First-principles data

compound & space group & system & functional & remark & result \\
\hline
wurtzite AlN & P63mc & Ta on Al's site, charge -1, spin 3/2, about Cs symmetry, nucleus: Al with 4 N at 1.85 to 1.92 Å, 2.93 Å from the atom with the most spin, mean of 2 alike & r2SCAN on HSE06 geometries & sensitive to the k-mesh & local spin population from Voronoi analysis 0.034 electrons \\
m-ZrO$_2$ & - & oxygen self-interstitial next to zirconium-site silicon ($\mathrm{O_{i}}$–$\mathrm{Si_{Zr}}$), charge +1, spin 1/2, about C1 symmetry, nucleus: Zr with 7 O at 2.06 to 2.25 Å, 3.01 Å from the atom with the most spin & DD-PBE0 on HSE06 geometries & the isotropic part is numerically unsure by about 3 MHz; the isotropic part lacks core polarization & ⁹¹Zr isotropic hyperfine coupling constant -6.89 MHz \\
Ni adsorbed on free-standing single-layer 2H-WSe$_2$ with 2% biaxial compressive strain & - & - & r2SCAN+rVV10 with spin–orbit coupling & such values missed their lab check & (0/+1) level relative to the valence band maximum -0.35 eV; (0/+1) level's depth below the conduction band minimum 1.77 eV; CTL (+1/0) w.r.t. vacuum -5.38 eV \\
wurtzite GaN & - & interstitial hydrogen next to gallium-site lithium ($\mathrm{H_{i}}$–$\mathrm{Li_{Ga}}$), charge 0, spin 1/2, about Cs symmetry, nucleus: Ga with 4 N at 1.93 to 1.98 Å and 1 Li at 2.69 Å, 1.98 Å from the atom with the most spin & hybrid DFT (HSE06) & - & nuclear quadrupole coupling constant (NQCC) of gallium-69 21.6 MHz; asymmetry parameter η 0.05; local spin population from Voronoi analysis -0.004 electrons; l = 0 projected spin population in the atom's PAW sphere -0.005 electrons; l = 1 component of the spin population in the atom's PAW sphere -0.009 electrons; atomic d spin population ρ$_d$ (PAW sphere) 0.010 electrons \\
Al-substituted InAs (F-43m, 1.56% Al occupancy on the In site, 2.8×10²⁰ cm⁻³) & - & periodic dopant array, charge state q = 0, cell fixed to the undoped r2SCAN+rVV10 lattice, no SOC & LAK on r2SCAN geometries & the same calculation in HSE06 missed its lab check & theoretical bandgap shift upon doping, measured between the host-like band edges 0.011 eV \\
ordinary bond between two As atoms in the near-interface region of Al$_2$O$_3$ on (001)-oriented, As-terminated In$_{0.5}$Ga$_{0.5}$As & - & 1.2 Å into the In0.5Ga0.5As from interface 2, the lower As-terminated (001) face of In0.5Ga0.5As against Al2O3, total charge 0, reaction: among the atoms of As-As + HF, a step that breaks As-H, As-As and Al-F and forms As-As, As-H, Al-O, Al-F, O-Al and Al-F & HISS + transition-state theory with a kT/h prefactor & one path at one site in one model; a more direct path may be much lower; not checked against measurements & decadic logarithm of the forward rate constant in 1/s, corrected for zero-point energy, at 125 °C -3.6; decadic logarithm of the forward rate constant in 1/s, corrected for zero-point energy, at 400 °C 3.4; log10 k_−1 (k_−1 in s⁻¹, reverse step, ZPE-corrected) at 125 °C -15.8; log10 k_−1 (k_−1 in s⁻¹, reverse step, ZPE-corrected) at 400 °C -3.9 \\
α-cristobalite SiO2(101) with 4.9 single silanols per nm² & - & band of the Si-O stretch of OH bonded to Si and Ta (mixed with the Si-O stretch of OH bonded to Si; one mode per cell) at the reacting site before the step Ta-O-H* + HfCl4 → Ta-O-HfCl3* + HCl (earlier: TaCl5 binds at O-H and loses Cl as HCl, then H2O replaces the grafted group's Cl with OH, releasing HCl (four times)), 1.6 nm² cell & rev-vdW-DF2 & such values missed their lab check in r2SCAN+rVV10 & ω$_{harm}$ 862 cm⁻¹ \\
free-standing Hf$_{0.5}$Zr$_{0.5}$O$_2$ slab (parent phase: polar orthorhombic Pca21, orientation: (011), cation layers: 8) & - & polar c axis, alternating Hf and Zr planes, under -1.5% biaxial strain, clean surfaces & r2SCAN+rVV10 & not checked against measurements; it may have no barrier to the lower form; only metastable & average bond length of 2-fold coordinated O at the positive polar surface 2.00 Å; average Bader charge of 2-fold coordinated O on the positive polar surface -1.27 e; average bond length of 3-fold coordinated O at the positive polar surface 2.13 Å; average Bader charge of 3-fold coordinated O on the positive polar surface -1.32 e \\
In-Zn-O in the amorphous phase (In:Zn at. ratio 5:1) & - & O atom (bonded to 4 In at 2.17 to 2.42 Å), non-defective cell, melt-quench realization 3 & r2SCAN with semicore states & such values missed their lab check; a learned potential made the glass & electric quadrupole coupling constant C_Q of the O-17 nucleus 2.62 MHz \\
Mo(110)(2×1)-O at half-monolayer coverage, threefold-hollow sites & - & one impact of a neutral 25 eV Ar atom, normal incidence, aimed 0.1 Å from the highest atom (O), path passing 0.10 Å from O 1.1 Å above the top and 1.65 Å from Mo at the top, slab at 0 K, depth below the host's highest atom (negative above) & r2SCAN molecular dynamics & one trajectory, not a mean & projectile kinetic energy at 74.2 fs 1.29 eV; projectile kinetic energy at 97.6 fs 1.55 eV; projectile kinetic energy at 121.4 fs 1.58 eV; projectile kinetic energy at 145 fs 1.55 eV; projectile kinetic energy at 169.2 fs 1.54 eV \\
WN & Pm-3m & B migration by the interstitial mechanism, at the highest saddle for diffusion in three dimensions, B next to 1 N & DFT (r2SCAN) & - & vibrational quantum of B for the lower of two modes orthogonal to the reaction coordinate (rigid host) 94 meV; vibrational quantum of B for the higher of two modes orthogonal to the reaction coordinate (rigid host) 128 meV \\
bare Si(111), with adatoms and rest atoms (2×2) & - & surface Si atom (bonded to 3 Si, and to F of the adsorbate; 0.3 Å above the adsorbate-free surface's top heavy atom) beside reacted HF (split into F (on Si) and H (on Si)), coverage 0.65 per nm² & r2SCAN ΔSCF on r2SCAN+rVV10 geometries & the real surface's full reconstruction is left out; other products may be lower & E$_B$(Si 2p3/2) (adsorbate-free surface E$_{vac}$ = 0, calibrated to one experimental line) 105.58 eV; E$_B$(Si 2p3/2) − E$_B$(substrate Si 2p3/2) 1.50 eV; initial-state part of BE(Si 2p3/2) − BE(substrate Si 2p3/2) 1.35 eV; final-state contribution to the Si 2p3/2 core-level shift relative to the substrate peak 0.15 eV \\
monoclinic HfO2 & P21/c & In on Hf's site next to a vacancy of O, in its lowest form at each charge & HSEsol & not checked against measurements & relaxation volume ΔV$_{rel}$ of the +2 charge state, Fermi energy at the valence band edge 1.3 Å^3; relaxation volume at charge +2, Fermi level at the bottom of the conduction band 5.0 Å^3 \\
py adsorbed on a clean nickel (100) surface (py = pyridine) & - & molecular adsorption, coverage 1.04 nm⁻² & rev-vdW-DF2 & the same calculation in r2SCAN+rVV10 missed its lab check & binding energy to the surface (negative if bound) -2.42 eV \\
wurtzite GaN with 4.17% Be and 4.17% Hf on the cation sublattice & - & zero external stress, single Ga$_{44}$Be$_2$Hf$_2$N$_{48}$ SQS cell, concerted ferroelectric switching via layered hexagonal geometry & DFT (r2SCAN) & not checked against measurements & polarization reversal barrier 436.2 meV per formula unit; E$_{reversed}$ − E$_{initial}$ (dopants fixed in place) -1.1 meV per formula unit; ferroelectric polarization P$_s$ along c, half of the total reversal 2P_s 132.5 μC/cm2 \\
gas-phase ligand-exchange reaction RuOF$_4$ + SiH$_2$Cl$_2$ → RuOClF$_3$ + SiH$_2$ClF & - & - & PW6B95-D3(BJ)//ωB97X-D3(BJ) & not checked against measurements & H(products) − H(reactants) at 298 K -86.9 kJ/mol \\
activated complex of the insertion CuI(g) + SiCl$_2$(g) → Cu(SiCl$_2$I)(g) & - & step 2 of 2 on the singlet surface & ωB97X-D3(BJ) & - & absolute frequency of the imaginary mode 69 cm⁻¹; Hirshfeld partial charge summed over the first reactant's atoms 0.18 e \\
O on C's site with added H near the interface of nitrided SiO2 on the polar faces of 4H-SiC & - & 3.3 Å into the 4H-SiC from interface 1, the Si face, (0001), of 4H-SiC against nitrided SiO2 & hybrid DFT (HSE06) & one site in one model; not checked against measurements & binding energy E$_b$ referenced to an isolated H atom, positive for a bound state, with the defect charge unchanged at +2 -0.71 eV; binding energy E$_b$ referenced to an isolated H atom, positive for a bound state, with the defect charge unchanged at +1 2.34 eV; binding energy E$_b$ referenced to an isolated H atom, positive for a bound state, with the defect charge unchanged at 0 1.77 eV; binding energy relative to an isolated H atom (positive if bound) with the Fermi level at the 4H-SiC valence band maximum 0.87 eV; H binding energy E$_b$ (free-atom reference, positive if bound, E$_F$ at 4H-SiC midgap) 2.04 eV; H binding energy E$_b$ (free-atom reference, positive if bound, E$_F$ at the 4H-SiC CBM) 1.91 eV \\
CH$_3$C(N)NC adsorbed on RuAl(110) exposing both Al and Ru atoms & - & - & rev-vdW-DF2 & - & nearest surface Ru distance from adsorbate C 2.00 Å; nearest surface Al distance from adsorbate C 2.17 Å; nearest surface Al distance from adsorbate N 1.92 Å; nearest surface Ru distance from adsorbate N 2.09 Å; d$_{max}$(C-N) within the adsorbate 1.37 Å; internal C-C bond length of the adsorbate 1.50 Å \\
bare (111)-oriented Ir & - & band of the rock of CH3 bonded to Si (the 3rd highest in wavenumber of 3 such; one mode per cell) at the reacting site after the step SiHMe3 → SiMe3* + H*, in-plane cell area of 1.0 nm² & r2SCAN+rVV10 & not checked against measurements; the product may have lower forms & IR intensity per cell from the dynamic dipole normal to the surface 0.0 km/mol \\
ordered ZnSe0.25S0.75 & No. 215 & B substitutional on Zn, ordered alloy & r2SCAN with HSE06 band edges & the host's gap may be too narrow; this method missed its lab check & (−1/+1) level relative to the valence band maximum 2.88 eV; (−1/+1) level's depth below the conduction band minimum 0.15 eV \\
adsorbate-free Pd (111) facet & - & reacted H2 (split into 2 × H (on Pd)), areal coverage of 0.95 per square nanometer & r2SCAN on r2SCAN+rVV10 geometries & other products may be lower & work function Φ of the adsorbate/substrate system 5.31 eV \\
gaseous Si(NH2)(NMe2)2 & - & name: amidobis(dimethylamido)silicon & binary-encounter-Bethe (BEB) theory on G0W0 levels//ωB97X-D3(BJ) & not checked against measurements & electron energy at the peak of the ionisation cross section 71 eV \\
hydroxylated (111) surface of bixbyite-type In$_2$O$_3$ with a bridging OH coverage of 3.4 nm⁻² & - & C atom (in C2H6Ga; bonded to 3 H and Ga; C-Ga 1.97 Å) of the adsorbed product of the step O-H* + GaMe3 → O-GaMe2* + CH4, areal coverage of 0.56 per square nanometer & HSE06 ΔSCF on r2SCAN+rVV10 geometries & not checked against measurements; the product may have lower forms & C 1s XPS chemical shift vs. gas-phase Ga(CH3)3 (C bonded to 3 H and Ga) -1.33 eV \\